With r²SCAN, we obtain for an O atom (bonded to 3 Ga; 2.52 Å from the defect) at interstitial H (charge -1; as a hydroxyl; nearest metals Zn at 2.3 Å, Ga at 2.3 Å, Ga at 2.4 Å, Ga at 2.7 Å and Ga at 3.0 Å) in amorphous gallium zinc oxide with an atomic Ga:Zn ratio of 5:1 (remark: not checked against measurements; a learned potential made the glass; metals trap two of the electrons; includes a lasting rearrangement of the glass; without the cell's charged background, about 0.2 eV higher per unit of positive charge; with the core hole its sign may differ) an O 1s binding energy shift without final-state effects, relative to the O average in the defect-free film of -0.08 eV and an initial-state chemical shift of the O 1s XPS binding energy from the same atom's defect-free value of 0.05 eV. Calculations on an O atom (bonded to 4 Zn; 2.88 Å from the defect) at an O vacancy holding one H (charge -1; as H on metal; the missing O was bonded to 2 Ga and 2 Zn; nearest metals Ga at 1.1 Å, Ga at 1.7 Å, Zn at 2.3 Å, Zn at 2.4 Å and Zn at 3.5 Å) in amorphous gallium zinc oxide with an atomic Ga:Zn ratio of 1:1 with r²SCAN (remark: not checked against measurements; a learned potential made the glass; metals trap two of the electrons; without the cell's charged background, about 0.2 eV higher per unit of positive charge; with the core hole its sign may differ) yield an O 1s binding energy shift without final-state effects, relative to the O average in the defect-free film of -0.12 eV and an initial-state chemical shift of the O 1s XPS binding energy from the same atom's defect-free value of 0.27 eV. With r²SCAN, we obtain for an O atom (bonded to 1 In, 2 Ga and 1 Zn; 2.41 Å from the defect) at an O vacancy holding two H (charge 0; as two H on metals; the missing O was bonded to 2 In, 1 Ga and 1 Zn; nearest metals Zn at 2.1 Å, In at 2.2 Å, Ga at 2.3 Å, In at 2.4 Å and In at 3.3 Å) in amorphous In-Ga-Zn-O (In:Ga:Zn = 1:2:1) (remark: not checked against measurements; a learned potential made the glass; with the core hole its sign may differ) an O 1s binding energy shift without final-state effects, relative to the O average in the defect-free film of 0.36 eV and an initial-state chemical shift of the O 1s XPS binding energy from the same atom's defect-free value of -0.25 eV. With r²SCAN, we obtain for an O atom (bonded to 2 In, 1 Ga and 1 Zn; 3.47 Å from the defect) at an O vacancy (charge +2; the missing O was bonded to 3 In and 1 Zn; nearest metals In at 2.2 Å, In at 2.4 Å, Zn at 2.7 Å, In at 2.7 Å and Zn at 2.9 Å) in amorphous In-Ga-Zn-O (In:Ga:Zn = 3:1:1) (remark: not checked against measurements; a learned potential made the glass; without the cell's charged background, about 0.2 eV higher per unit of positive charge; with the core hole its sign may differ) an O 1s binding energy shift without final-state effects, relative to the O average in the defect-free film of 0.38 eV and an initial-state chemical shift of the O 1s XPS binding energy from the same atom's defect-free value of 0.17 eV. Calculations on an O atom (bonded to 1 In and 3 Zn; 3.44 Å from the defect) at an O vacancy (charge 0; the missing O was bonded to 4 Zn; nearest metals Zn at 1.6 Å, Zn at 1.8 Å, Zn at 1.9 Å, Zn at 2.1 Å and Zn at 3.5 Å) in amorphous indium zinc oxide with an atomic In:Zn ratio of 1:3 with r²SCAN (remark: not checked against measurements; a learned potential made the glass; with the core hole its sign may differ) yield an O 1s binding energy shift without final-state effects, relative to the O average in the defect-free film of 0.52 eV and an initial-state chemical shift of the O 1s XPS binding energy from the same atom's defect-free value of 0.11 eV. Calculations on an O atom (bonded to 4 In; 3.86 Å from the defect) at interstitial H (charge -1; as H on metal; nearest metals In at 1.7 Å, In at 1.8 Å, In at 2.7 Å, Zn at 3.4 Å and Zn at 3.6 Å) in amorphous In-Zn oxide (In:Zn = 5:1) with r²SCAN (remark: not checked against measurements; a learned potential made the glass; usually not the lowest form at this charge; without the cell's charged background, about 0.2 eV higher per unit of positive charge; with the core hole its sign may differ) yield an O 1s binding energy shift without final-state effects, relative to the O average in the defect-free film of -0.18 eV and an initial-state chemical shift of the O 1s XPS binding energy from the same atom's defect-free value of -0.31 eV. Calculations on an O atom (of a hydroxyl; neighbours Ga at 1.86 Å (which has 4 O), In at 2.11 Å (6 O); H at 1.023 Å; 1.02 Å from the defect) at interstitial H (charge +1; as a hydroxyl; nearest metals Ga at 2.3 Å, In at 2.6 Å, In at 2.7 Å, In at 2.9 Å and In at 2.9 Å) in amorphous In-Ga-Zn-O (In:Ga:Zn = 2:3:1) with r²SCAN (remark: not checked against measurements; a learned potential made the glass; without the cell's charged background, about 0.2 eV higher per unit of positive charge; with the core hole its sign may differ) yield an O 1s binding energy shift without final-state effects, relative to the O average in the defect-free film of 0.37 eV and an initial-state chemical shift of the O 1s XPS binding energy from the same atom's defect-free value of 0.39 eV. With r²SCAN, we obtain for an O atom (bonded to 1 In and 4 Zn; to 1 In and 3 Zn without the defect; 2.58 Å from the defect) at interstitial H (charge -1; as H on metal; nearest metals Zn at 1.6 Å, In at 1.8 Å, Zn at 2.4 Å, Zn at 2.9 Å and Zn at 3.1 Å) in amorphous In-Zn oxide (In:Zn = 1:2) (remark: not checked against measurements; a learned potential made the glass; usually not the lowest form at this charge; without the cell's charged background, about 0.2 eV higher per unit of positive charge; with the core hole its sign may differ) an O 1s binding energy shift without final-state effects, relative to the O average in the defect-free film of -0.64 eV and an initial-state chemical shift of the O 1s XPS binding energy from the same atom's defect-free value of -0.17 eV.